Computed values

ordered Hf1.5Zr0.5Pt2AlBi (No. 5) by DFT (r2SCAN) -> mean Zr–neighbor distance (10 nearest neighbors) 3.004 Å, mean Hf–neighbor distance (10 nearest neighbors) 2.994 Å
HfZr5In8 (Cmmm) by DFT (r2SCAN) -> mean Zr–neighbor distance (10 nearest neighbors) 3.124 Å